Q: What does rev-vdW-DF2 give for W in place of one Si atom in the top plane of the Si-terminated MnP-type RhSi(011) surface (indexed with b < a < c) (remark: magnetic, but relaxed without spin)?
A: The W height above the topmost atoms of the clean surface is 0.43 angstrom, the displacement Δr of W from its nominal lattice site is 0.45 angstrom, the shortest W–Rh distance is 2.47 angstrom, the shortest W–Si distance is 2.69 angstrom, the Bader charge of the tungsten atom is 0.69 e and the maximum host-atom displacement Δr_max is 0.13 angstrom.

Task: estimate the rev-vdW-DF2 result for W in place of one Mo atom 4.6 Å below the Mo(100) surface.
Answer: W height above the topmost atoms of the clean surface -4.59 angstrom, displacement Δr of W from its nominal lattice site 0.00 angstrom, shortest W–Mo distance 2.72 angstrom, Bader charge of the tungsten atom -0.13 e and maximum host-atom displacement Δr_max 0.01 angstrom

Task: estimate the rev-vdW-DF2 result for one tungsten atom incorporated on the platinum sublattice of PtSi at 1.0 Å below the silicon-terminated (011) face (indexed with b < a < c).
Answer: W height above the topmost atoms of the clean surface -0.74 angstrom, displacement Δr of W from its nominal lattice site 0.23 angstrom, shortest W–Si distance 2.43 angstrom, shortest W–Pt distance 2.92 angstrom, Bader charge of the tungsten atom 0.21 e and maximum host-atom displacement Δr_max 0.15 angstrom

Task: estimate the rev-vdW-DF2 result for substitutional W at the Al site 4.9 Å below the Al/Sc-terminated Al3Sc(111) surface.
Answer: W height above the topmost atoms of the clean surface -4.92 angstrom, displacement Δr of W from its nominal lattice site 0.01 angstrom, shortest W–Al distance 2.80 angstrom, shortest W–Sc distance 2.87 angstrom, Bader charge of the tungsten atom -1.75 e and maximum host-atom displacement Δr_max 0.12 angstrom

Task: estimate the rev-vdW-DF2 result for one W-for-Si substitution 5.3 Å deep in ZrSi2(021) with Si termination (axes c < a < b, W relaxes off the site).
Answer: W height above the topmost atoms of the clean surface -3.48 angstrom, displacement Δr of W from its nominal lattice site 1.81 angstrom, shortest W–Si distance 2.34 angstrom, Bader charge of the tungsten atom -0.67 e and maximum host-atom displacement Δr_max 0.36 angstrom

Task: estimate the rev-vdW-DF2 result for W in place of one Ti atom in the top plane of the Si/Ti-terminated C54-TiSi2(131) surface (a < b < c setting).
Answer: W height above the topmost atoms of the clean surface -0.34 angstrom, displacement Δr of W from its nominal lattice site 0.29 angstrom, shortest W–Si distance 2.49 angstrom, shortest W–Ti distance 2.82 angstrom, Bader charge of the tungsten atom 0.01 e and maximum host-atom displacement Δr_max 0.16 angstrom

Task: estimate the rev-vdW-DF2 result for W substituting for one Pd atom in the first layer of the Pd(100) surface.
Answer: W height above the topmost atoms of the clean surface -0.27 angstrom, displacement Δr of W from its nominal lattice site 0.27 angstrom, shortest W–Pd distance 2.57 angstrom, Bader charge of the tungsten atom 1.11 e and maximum host-atom displacement Δr_max 0.25 angstrom

Task: estimate the rev-vdW-DF2 result for a substitutional W impurity at a lattice site 2.5 Å beneath the (110) surface of Cu.
Answer: W height above the topmost atoms of the clean surface -2.39 angstrom, displacement Δr of W from its nominal lattice site 0.08 angstrom, shortest W–Cu distance 2.50 angstrom, Bader charge of the tungsten atom 0.54 e and maximum host-atom displacement Δr_max 0.10 angstrom

Q: What does rev-vdW-DF2 give for W in place of one Ti atom 2.2 Å below the TiN(100) surface?
A: The W height above the topmost atoms of the clean surface is -2.14 angstrom, the displacement Δr of W from its nominal lattice site is 0.06 angstrom, the shortest W–N distance is 2.14 angstrom, the Bader charge of the tungsten atom is 1.50 e and the maximum host-atom displacement Δr_max is 0.10 angstrom.

Task: estimate the rev-vdW-DF2 result for one tungsten atom incorporated on the iridium sublattice of IrSi at 3.5 Å below the silicon-terminated (011) face (indexed with b < a < c).
Answer: W height above the topmost atoms of the clean surface -3.35 angstrom, displacement Δr of W from its nominal lattice site 0.17 angstrom, shortest W–Si distance 2.52 angstrom, shortest W–Ir distance 2.67 angstrom, Bader charge of the tungsten atom 0.61 e and maximum host-atom displacement Δr_max 0.26 angstrom

Task: estimate the rev-vdW-DF2 result for one tungsten atom incorporated on the tantalum sublattice of TaSi2 at 3.3 Å below the silicon-terminated (10-12) face.
Answer: W height above the topmost atoms of the clean surface -3.34 angstrom, displacement Δr of W from its nominal lattice site 0.04 angstrom, shortest W–Si distance 2.57 angstrom, Bader charge of the tungsten atom 0.16 e and maximum host-atom displacement Δr_max 0.08 angstrom

Task: estimate the rev-vdW-DF2 result for W in place of one Si atom 4.5 Å below the Si-terminated CoSi2(111) surface.
Answer: W height above the topmost atoms of the clean surface -4.49 angstrom, displacement Δr of W from its nominal lattice site 0.05 angstrom, shortest W–Co distance 2.33 angstrom, shortest W–Si distance 2.69 angstrom, Bader charge of the tungsten atom 0.73 e and maximum host-atom displacement Δr_max 0.15 angstrom

Q: What does rev-vdW-DF2 give for one W-for-Si substitution 3.2 Å deep in Mo3Si(110) with Si termination?
A: The W height above the topmost atoms of the clean surface is -3.16 angstrom, the displacement Δr of W from its nominal lattice site is 0.07 angstrom, the shortest W–Mo distance is 2.68 angstrom, the Bader charge of the tungsten atom is -0.11 e and the maximum host-atom displacement Δr_max is 0.09 angstrom.

Task: estimate the rev-vdW-DF2 result for a tetragonal MoSi2(112) slab with one atom of its terminating Si plane replaced by W.
Answer: W height above the topmost atoms of the clean surface -0.20 angstrom, displacement Δr of W from its nominal lattice site 0.23 angstrom, shortest W–Si distance 2.41 angstrom, shortest W–Mo distance 2.53 angstrom, Bader charge of the tungsten atom 0.10 e and maximum host-atom displacement Δr_max 0.29 angstrom

Task: estimate the rev-vdW-DF2 result for a substitutional W impurity at a lattice site 2.2 Å beneath the (0001) surface of Ti (remark: magnetic, but relaxed without spin).
Answer: W height above the topmost atoms of the clean surface -2.34 angstrom, displacement Δr of W from its nominal lattice site 0.25 angstrom, shortest W–Ti distance 2.63 angstrom, Bader charge of the tungsten atom -2.12 e and maximum host-atom displacement Δr_max 0.30 angstrom

Q: What does rev-vdW-DF2 give for W in place of one Si atom in the top plane of the Si-terminated NbSi2(10-12) surface (W relaxes off the site)?
A: The W height above the topmost atoms of the clean surface is 0.18 angstrom, the displacement Δr of W from its nominal lattice site is 0.81 angstrom, the shortest W–Si distance is 2.45 angstrom, the shortest W–Nb distance is 2.50 angstrom, the Bader charge of the tungsten atom is -0.27 e and the maximum host-atom displacement Δr_max is 0.24 angstrom.